Q: What does r²SCAN give for Mo4WAl [C2/m] (-1% biaxial strain in the (001) plane)?
A: The density of states within about 0.2 eV of the Fermi energy is 0.510 states/eV per atom, the elastic strain energy is 4.366 meV atom⁻¹ and the mean in-plane stress σ_∥ (positive = tensile) is -4.620 GPa.

Q: What does GGA-PBEsol give for NbW5Mo [Fmm2] (+2.25% biaxial strain in the (001) plane, other dimensions held)?
A: The density of states within about 0.2 eV of the Fermi energy is 0.440 states/eV per atom, the elastic strain energy is 31.92 meV atom⁻¹ and the mean in-plane stress σ_∥ (positive = tensile) is 13.57 GPa.

Task: estimate the HSE result for NpRh2Ge2 [I4/mmm] (+3% [001] uniaxial strain).
Answer: density of states within about 0.2 eV of the Fermi energy 0.342 states/eV per atom, spin polarisation of the electronic states near the Fermi level 4.98 % and maximum local spin moment 3.809 μB

Q: What does r²SCAN give for ordered Sc3Hf0.5Zr0.5O [Cm]?
A: The density of states within about 0.2 eV of the Fermi energy is 1.062 states/eV per atom, the VRH shear modulus G is 48.70 GPa, the Hill Young's modulus E_H is 123.9 GPa, the isotropic Poisson ratio (VRH) is 0.272, the polycrystalline longitudinal elastic wave velocity v_l is 5.587 km/s and the speed of sound (shear waves, polycrystal) is 3.126 km/s.

Task: estimate the r2SCAN+D3(BJ) result for Zr3S2Se2Te2 [P-3m1] (-1% (0001) biaxial strain).
Answer: density of states within about 0.2 eV of the Fermi energy 0.174 states/eV per atom, elastic strain energy 1.998 meV atom⁻¹ and mean in-plane stress σ_∥ (positive = tensile) -1.201 GPa

Q: What does LDA give for BaPt3Cu2 [P6/mmm] (+2.4% [0001] uniaxial strain)?
A: The density of states within about 0.2 eV of the Fermi energy is 0.432 states/eV per atom, the elastic strain energy is 5.554 meV atom⁻¹ and the stress along the uniaxial loading direction (positive for tension) is 4.723 GPa.

Q: What does r²SCAN give for BaNbB4 [P6/mmm]?
A: The density of states within about 0.2 eV of the Fermi energy is 0.298 states/eV per atom, the VRH shear modulus G is 151.1 GPa, the Hill Young's modulus E_H is 348.4 GPa, the single-crystal elastic constant C11 is 427.6 GPa, the single-crystal elastic constant C12 is 65.32 GPa and the single-crystal elastic constant C13 is 55.95 GPa.

Task: estimate the GGA-PBEsol result for Fe5Pt4Ni [P4/mmm] (+0.75% [001] uniaxial strain).
Answer: density of states within about 0.2 eV of the Fermi energy 0.676 states/eV per atom, spin polarisation of the electronic states near the Fermi level -39.91 %, maximum local spin moment 2.880 μB and stress along the uniaxial loading direction (positive for tension) 1.727 GPa

Q: What does r²SCAN give for VTaGe [I4/mmm]?
A: The density of states within about 0.2 eV of the Fermi energy is 0.766 states/eV per atom.

Task: estimate the HSE12s result for Nb3WAl2C2 [P3m1].
Answer: density of states within about 0.2 eV of the Fermi energy 0.299 states/eV per atom, VRH shear modulus G 132.2 GPa, Hill Young's modulus E_H 326.0 GPa, single-crystal elastic constant C11 360.0 GPa, single-crystal elastic constant C12 93.54 GPa and single-crystal elastic constant C13 148.8 GPa

Q: What does r²SCAN give for Sc5RhPd4 [P4/mmm] (-1% biaxial strain in the (100) plane)?
A: The density of states within about 0.2 eV of the Fermi energy is 0.559 states/eV per atom and the mean in-plane stress σ_∥ (positive = tensile) is -1.952 GPa.

Task: estimate the GW (G0W0@PBE) result for rocksalt yttrium monoxide.
Answer: density of states within about 0.2 eV of the Fermi energy 0.409 states/eV per atom and ⟨v_F⟩ 8.356 10⁵ m/s

Q: What does r2SCAN+D3(BJ) give for Hf2NbSe6 [C2/m]?
A: The density of states within about 0.2 eV of the Fermi energy is 0.355 states/eV per atom.

Q: What does r²SCAN give for ordered ZnGa0.5Al0.5 [C2/m] (-2.4% (001) biaxial strain) (remark: doubtful: the k-mesh, or the interpolation on it, may be too coarse)?
A: The density of states within about 0.2 eV of the Fermi energy is 0.261 states/eV per atom and the ⟨v_F⟩ is 14.59 10⁵ m/s.

Q: What does LAK give for Mo2GaC [P-6m2] (remark: doubtful: the average over energy may be far from the value at the Fermi level itself, and can even change the other way)?
A: The density of states within about 0.2 eV of the Fermi energy is 0.550 states/eV per atom.

Q: What does TM give for CrGa [P21]?
A: The density of states within about 0.2 eV of the Fermi energy is 0.552 states/eV per atom and the maximum local spin moment is 2.849 μB.

Task: estimate the GGA-PBEsol result for HfScAl [P63/mmc].
Answer: density of states within about 0.2 eV of the Fermi energy 1.525 states/eV per atom, VRH shear modulus G 42.22 GPa, Hill Young's modulus E_H 110.1 GPa, single-crystal elastic constant C11 153.2 GPa, single-crystal elastic constant C12 97.65 GPa and single-crystal elastic constant C13 45.44 GPa

Task: estimate the v2-sregTM result for Ga3BN3Sb [Cm] (P = 9 GPa).
Answer: density of states within about 0.2 eV of the Fermi energy 0.220 states/eV per atom

Q: What does GGA-PBEsol give for Lu3Co2Zn [P4/mmm]?
A: The density of states within about 0.2 eV of the Fermi energy is 0.567 states/eV per atom, the spin polarisation of the electronic states near the Fermi level is 9.58 %, the VRH shear modulus G is 52.32 GPa, the Hill Young's modulus E_H is 132.5 GPa, the single-crystal elastic constant C11 is 177.2 GPa and the single-crystal elastic constant C12 is 51.31 GPa.

Task: estimate the HSE result for LuZnSn [P63/mmc].
Answer: density of states within about 0.2 eV of the Fermi energy 0.347 states/eV per atom

Q: What does GGA-PBEsol give for IrAgCoCu [P3m1] (lattice parameters set to IrRhCoCu values)?
A: The density of states within about 0.2 eV of the Fermi energy is 0.966 states/eV per atom, the ⟨v_F⟩ is 3.092 10⁵ m/s, the spin polarisation of the electronic states near the Fermi level is -18.79 % and the maximum local spin moment is 1.681 μB.

Q: What does r²SCAN give for Ru2IrO6 [P-3m1] (+0.8% (0001) biaxial strain)?
A: The density of states within about 0.2 eV of the Fermi energy is 0.332 states/eV per atom, the elastic strain energy is 1.752 meV atom⁻¹ and the mean in-plane stress σ_∥ (positive = tensile) is 3.942 GPa.

Task: estimate the LAK result for MgSc4Co5 [P4/mmm].
Answer: density of states within about 0.2 eV of the Fermi energy 0.328 states/eV per atom

Experiment gives CoNi (Fm-3m) an ordered moment of 1.8 μB (for Co, neutron diffraction).
Q: What does SCAN give for CoNi [R-3m]?
A: The density of states within about 0.2 eV of the Fermi energy is 1.020 states/eV per atom, the ⟨v_F⟩ is 3.787 10⁵ m/s, the spin polarisation of the electronic states near the Fermi level is -73.91 % and the maximum local spin moment is 1.912 μB.

Task: estimate the r²SCAN result for Sc4Al2O [I4/mmm] (remark: doubtful: the average over energy may be far from the value at the Fermi level itself, and can even change the other way).
Answer: density of states within about 0.2 eV of the Fermi energy 0.374 states/eV per atom

Q: What does rVV10 give for TaMoRu3Co3 [P-4m2]?
A: The density of states within about 0.2 eV of the Fermi energy is 0.932 states/eV per atom.

Q: What does AM05 give for Nb4GaC2P [P-6m2] (at 3 GPa)?
A: The density of states within about 0.2 eV of the Fermi energy is 0.369 states/eV per atom.

Task: estimate the SCAN+rVV10 result for TaFe6In [P4/mmm].
Answer: density of states within about 0.2 eV of the Fermi energy 0.532 states/eV per atom, spin polarisation of the electronic states near the Fermi level -44.63 % and maximum local spin moment 2.376 μB

Task: estimate the LAK result for Ta2Nb2VC5 [R3m].
Answer: density of states within about 0.2 eV of the Fermi energy 0.369 states/eV per atom

Q: What does GGA-PBEsol give for MoPt2-type VNi2 (applied [010]–[100] shear of +4.5%)?
A: The density of states within about 0.2 eV of the Fermi energy is 0.856 states/eV per atom, the ⟨v_F⟩ is 3.491 10⁵ m/s, the elastic strain energy is 10.23 meV atom⁻¹ and the shear stress component is 6.623 GPa.

Q: What does N12 give for Cu2HgTiSeTe3 [Cm]?
A: The density of states within about 0.2 eV of the Fermi energy is 0.095 states/eV per atom.

Task: estimate the vdW-DF-cx result for RuMo4Ni [P3m1].
Answer: density of states within about 0.2 eV of the Fermi energy 0.977 states/eV per atom